DFT results

amorphous Al2O3 layer between (001)-oriented TaN electrodes with an additional 4.8 oxygen atoms per square nanometre, N atom (bonded to 6 Ta at 2.17 to 2.27 Å; 4.4 Å into the electrode from the electrode's outer plane) in a stack
functional: DFT-r2SCAN
remark: one small model of the interface; the stack has a lower, rebuilt form
q_Bader(N) in the ground state: -1.82 e